formula & space group & case & method & remark & result \\
\hline
LaCuSnS3 & P21/m & +1% biaxial strain in the (001) plane & r2SCAN & doubtful: it relaxed to a cell whose proportions differ from the given one's by over 8% & energy relative to the unstrained structure 0.546 meV per atom; direction-averaged in-plane stress σ$_{ip}$ (positive for tension) 0.345 GPa \\
LaLiSTe & R$\bar{3}$m & (10$\bar{1}$0) biaxial strain, ε = +0.75% & r2SCAN & - & energy relative to the unstrained structure 0.648 meV per atom; direction-averaged in-plane stress σ$_{ip}$ (positive for tension) 0.492 GPa \\
Y$_3$Co$_2$Ga & P4/mmm & under biaxial strain of -2.25% in the (001) plane, other dimensions fixed & SevenNet-l3i5 (machine-learned potential) & - & energy relative to the unstrained structure 12.86 meV per atom; direction-averaged in-plane stress σ$_{ip}$ (positive for tension) -4.774 GPa \\
CuInAl$_3$GaO$_8$ & R3m & under biaxial strain of -1.5% in the (0001) plane, other dimensions fixed & PET-MAD-S 1.6 (machine-learned potential) & - & energy relative to the unstrained structure 5.972 meV per atom; direction-averaged in-plane stress σ$_{ip}$ (positive for tension) -6.516 GPa \\
BaTiO$_3$ & Amm2 & shear strain of +1.5% between the [010] and [001] directions & r2SCAN & - & energy relative to the unstrained structure 0.171 meV per atom; shear stress 0.319 GPa \\
2H-Si & - & under biaxial strain of +2% in the (11$\bar{2}$0) plane, other dimensions fixed & LDA & - & energy relative to the unstrained structure 11.28 meV per atom; direction-averaged in-plane stress σ$_{ip}$ (positive for tension) 4.460 GPa \\
CrNb$_2$CN$_2$ & Immm & (010) biaxial strain, ε = +1.5% & HSE06 & doubtful & energy relative to the unstrained structure 9.261 meV per atom \\
In4GaP2Sb3 & R3m & +2% biaxial strain in the (0001) plane, other dimensions held & PBEsol & - & energy relative to the unstrained structure 8.637 meV per atom; direction-averaged in-plane stress σ$_{ip}$ (positive for tension) 2.235 GPa \\
8H-ZnS & - & under biaxial strain of -3.6% in the (10$\bar{1}$0) plane, other dimensions fixed & r2SCAN+D3(BJ) & - & energy relative to the unstrained structure 31.89 meV per atom; direction-averaged in-plane stress σ$_{ip}$ (positive for tension) -7.908 GPa \\
triclinic Mg$_2$V$_2$O$_7$ & - & (010) biaxial strain, ε = -2% & PBEsol & - & energy relative to the unstrained structure 5.129 meV per atom; direction-averaged in-plane stress σ$_{ip}$ (positive for tension) -3.426 GPa \\
Ba$_2$SnPbO$_6$ & C2/m & uniaxially strained by +2% along [100] & r2SCAN & - & energy relative to the unstrained structure 3.544 meV per atom; uniaxial stress (tension positive) 3.767 GPa \\
GePTe$_3$ & R$\bar{3}$ & (0001) biaxial strain, ε = -3% & PET-OMAD-S+D3(BJ) (machine-learned potential) & - & energy relative to the unstrained structure 12.32 meV per atom; direction-averaged in-plane stress σ$_{ip}$ (positive for tension) -2.634 GPa \\
Al$_8$P$_4$As$_3$Sb & P3m1 & uniaxially strained by -0.75% along [11$\bar{2}$0] & SevenNet-0 (machine-learned potential) & - & energy relative to the unstrained structure 0.350 meV per atom; uniaxial stress (tension positive) -0.651 GPa \\
ordered BaSe$_{0.25}$Te$_{0.75}$ & Pmmm & (001) biaxial strain, ε = -0.8% & SevenNet-l3i5 (machine-learned potential) & - & energy relative to the unstrained structure 0.669 meV per atom; direction-averaged in-plane stress σ$_{ip}$ (positive for tension) -0.323 GPa \\
BaCO$_3$ & R3m & (0001) biaxial strain, ε = +1% & MACE-MPA-0+D3(BJ) (machine-learned potential) & - & energy relative to the unstrained structure 1.014 meV per atom; direction-averaged in-plane stress σ$_{ip}$ (positive for tension) 1.039 GPa \\
In3Al2P3As2 & Imm2 & +2% biaxial strain in the (001) plane, other dimensions held & PET-MAD-S 1.6 (machine-learned potential) & - & energy relative to the unstrained structure 8.784 meV per atom; direction-averaged in-plane stress σ$_{ip}$ (positive for tension) 2.761 GPa \\
InGaSeTe & P3m1 & (0001) biaxial strain, ε = -1% & r2SCAN+D3(BJ) & - & energy relative to the unstrained structure 1.664 meV per atom; direction-averaged in-plane stress σ$_{ip}$ (positive for tension) -0.903 GPa \\
scheelite ScVO$_4$ & - & (001) biaxial strain, ε = +0.75% & r2SCAN & - & energy relative to the unstrained structure 1.267 meV per atom; direction-averaged in-plane stress σ$_{ip}$ (positive for tension) 2.559 GPa \\
ordered AlP$_{0.75}$Sb$_{0.25}$ & R3m & +2.4% strain along [0001], no Poisson relaxation & r2SCAN & - & energy relative to the unstrained structure 6.371 meV per atom; uniaxial stress (tension positive) 3.729 GPa \\
Rb$_2$SeBr$_4$ & I4/mmm & (110) biaxial strain, ε = +2% & r2SCAN & - & energy relative to the unstrained structure 1.707 meV per atom; direction-averaged in-plane stress σ$_{ip}$ (positive for tension) 0.341 GPa \\
ZrSn3S7Se & P3m1 & +1.12% shear strain between [11-20] and [1-100] & r2SCAN+D3(BJ) & - & energy relative to the unstrained structure 0.461 meV per atom; shear stress 0.566 GPa \\
NaLuS$_2$ & R$\bar{3}$m & under biaxial strain of +3% in the (0001) plane, other dimensions fixed & PBEsol & - & energy relative to the unstrained structure 16.27 meV per atom; direction-averaged in-plane stress σ$_{ip}$ (positive for tension) 3.871 GPa \\
K$_2$CdSnS$_4$ & C2 & uniaxially strained by -0.8% along [010] & r2SCAN & - & energy relative to the unstrained structure 0.046 meV per atom; uniaxial stress (tension positive) -0.066 GPa \\
SrZnO$_2$ & R$\bar{3}$m & under biaxial strain of +2.4% in the (0001) plane, other dimensions fixed & rigid-ion Morse (force field) & doubtful: it relaxed to a cell whose proportions differ from the given one's by over 8% & energy relative to the unstrained structure 5.035 meV per atom; direction-averaged in-plane stress σ$_{ip}$ (positive for tension) 1.628 GPa \\
ordered Mg$_{0.4}$Zn$_{0.6}$Te & I$\bar{4}$m2 & +1.5% strain along [110], no Poisson relaxation & PBEsol & - & energy relative to the unstrained structure 1.207 meV per atom; uniaxial stress (tension positive) 0.855 GPa \\
MgCdSnS3 & P3m1 & +1% biaxial strain in the (11-20) plane & r2SCAN-L & - & energy relative to the unstrained structure 1.260 meV per atom; direction-averaged in-plane stress σ$_{ip}$ (positive for tension) 1.180 GPa \\
MgScNO & P4/mmm & +2.4% uniaxial strain along [001] & LDA & - & energy relative to the unstrained structure 5.488 meV per atom; uniaxial stress (tension positive) 7.134 GPa \\
InGaS2Se & Cmc21 & -2.25% uniaxial strain along [010], other dimensions held & SevenNet-0+D3(BJ) (machine-learned potential) & - & energy relative to the unstrained structure 1.348 meV per atom; uniaxial stress (tension positive) -0.875 GPa \\
MgZnO2 & P-6m2 & +1.6% uniaxial strain along [1-100] & rigid-ion Morse (force field) & - & energy relative to the unstrained structure 0.538 meV per atom; uniaxial stress (tension positive) 1.027 GPa \\
KBe$_2$BO$_3$F$_2$ & R32 & under biaxial strain of -2.25% in the (10$\bar{1}$0) plane, other dimensions fixed & rMS-RPBEl & - & energy relative to the unstrained structure 6.447 meV per atom; direction-averaged in-plane stress σ$_{ip}$ (positive for tension) -3.183 GPa \\
Sn$_2$Ge$_3$SiN$_8$ & R3m & uniaxially strained by +1.5% along [0001] & r2SCAN & - & energy relative to the unstrained structure 3.045 meV per atom; uniaxial stress (tension positive) 5.881 GPa \\
Cd$_2$HgZnS$_4$ & R3m & uniaxially strained by +2% along [1$\bar{1}$00] & r2SCAN & - & energy relative to the unstrained structure 1.559 meV per atom; uniaxial stress (tension positive) 1.056 GPa \\